Simulation summary

Al- and F-doped o-ZrO2 (Pca2₁), Al on 3.12% of cation sites and F on 1.56% of anion sites, unstressed, one Zr31AlO63F special quasi-random structure, single-domain, long axis labelled 1, positive 3 along the polarization relative to the fluorite parent phase | r²SCAN (remark: not checked against measurements) | e33: -1.48 C/m2 | e31: -2.16 C/m2 | e32: -1.93 C/m2 | e15: -0.38 C/m2 | e24: 0.71 C/m2
β-gallium(III) oxide, Al-on-Ga substitution (Al_Ga), tetrahedrally coordinated Ga site, neutral charge state, defect density 1×10^20 cm^-3 | HSE06 (partly with r²SCAN force constants) + T-matrix and Boltzmann transport (remark: the same calculation in r2SCAN missed its lab check) | ⟨τph-def⁻¹⟩ at 1.5 THz: 0.19 ns⁻¹ | ⟨τph-def⁻¹⟩ at 2 THz: 0.73 ns⁻¹ | ⟨τph-def⁻¹⟩ at 3 THz: 3.2 ns⁻¹ | ⟨τph-def⁻¹⟩ at 4 THz: 16 ns⁻¹ | ⟨τph-def⁻¹⟩ at 6 THz: 48 ns⁻¹
interstitial H near the interface of amorphous HfO2 on amorphous Al2O3, 0.3 Å into the amorphous Al2O3 from interface 2, bonded to 1 O at charge +1, bonded to 2 Hf at charge -1 | TASK (remark: one site in one model; shallow levels aren't counted; its depth differs with its charge) | stable charge state q at EF = EV (amorphous HfO2): 1 e | stable charge state at the CBM of amorphous HfO2: -1 e
gamma-indium monoselenide (R3m), interstitial Na atom (Na_i) | DD-RSH-CAM | shortest Na–Se bond length, q = +1: 2.83 Å
(101)-oriented α-cristobalite SiO2 with 4.9 single surface silanol groups per square nanometer, etch step (*O)3Si(OCH3) + HCl(g) → (*O)2SiCl(OCH3) + *OH (HCl breaking the Si-O back bond), 1.63 nm² surface cell | HSE06-D3(BJ)//r²SCAN+rVV10 (remark: r2SCAN+rVV10 missed its lab check on barriers) | Ea (from the adsorbed state): 1.67 eV | E(TS) − E(separated reactants): 1.18 eV | reverse barrier height: 0.35 eV
the gas-phase reaction Al(NHMe)3 → AlH(NHMe)2 + HN=CH2 | PBE0-D3(BJ) (remark: not checked against measurements) | molar enthalpy of reaction, Δ_rH_m, at 298 K: 188.0 kJ/mol | entropy change of the reaction at 298 K and 1 bar: 159 J/(mol K)
Mo(NH2)Cl5 adsorbed on the Mo/N-terminated (001) surface of β-Mo2N | r²SCAN+rVV10//rev-vdW-DF2 (remark: the same calculation in rev-vdW-DF2 missed its lab check; may include the slab's own magnetism) | energy of formation from Mo(s), HCl(g), NH3(g) and H2(g): -7.11 eV
InGaZnO4 with an amorphous structure, In atom (bonded to 6 O; 3.54 Å from the defect) at interstitial H (charge -1; as a hydroxyl; nearest metals Zn at 2.4 Å, Ga at 2.6 Å, In at 2.6 Å, In at 2.9 Å and Zn at 3.2 Å) | r²SCAN (remark: not checked against measurements; a learned potential made the glass; it may ionize in a larger cell; metals trap two of the electrons, and in HSE06 such forms are almost never as stable as charge +1; includes a lasting rearrangement of the glass; without the cell's charged background, about 0.2 eV higher per unit of positive charge; with the core hole its sign may differ) | initial-state In 1s core-level binding energy shift relative to the In average in the defect-free film: -0.17 eV | initial-state In 1s core-level binding energy shift relative to the same atom in the defect-free structure: -0.14 eV
the reaction cyclo[CCCCHCH(O)CH]* + O* → cyclo[CCCCCH(O)CH]* + OH* on Mo(110) | rev-vdW-DF2 (remark: this method missed its lab check) | Ea relative to separately adsorbed reactants: 1.71 eV
fourth transition state in the aqueous cleavage of the Si-O bond of Si(OSiH3)2(NH2)-OSiH3 (a cluster model of silicon oxynitride) by H3PO4, 3 further explicit waters, etchant at 1 mol/L, associative path; at this point: Si-O breaks | ωB97M-V/SMD//B3LYP-D4 | Si-O Wiberg bond order (bond to the leaving group): 0.04 | IAO charge on the central Si atom: 1.85 e | net atomic charge of the leaving O from IAO population analysis: -0.90 e
Si_3≡Si• near SiO2 on Si0.75Ge0.25(001) strained to the Si lattice, at a depth of 0.8 Å in the Si0.75Ge0.25 from interface 2 | r²SCAN (remark: one site in one model; shallow levels aren't counted) | stable charge state at the VBM of Si0.75Ge0.25: 0.00 e | stable defect charge state at EF = EC of Si0.75Ge0.25: -1 e
isolated neutral Fe–Pt atom pair, energies in the center-of-mass system, classical scattering by the repulsive branch of the lowest state identified | scalar-relativistic r²SCAN (remark: not checked against measurements) | momentum transfer cross-section σmt at a collision energy of 100 eV: 4.14 Å² | momentum transfer cross-section σmt at a collision energy of 300 eV: 2.71 Å² | momentum transfer cross-section σmt at a collision energy of 1000 eV: 1.58 Å² | momentum transfer cross-section σmt at a collision energy of 3000 eV: 0.884 Å²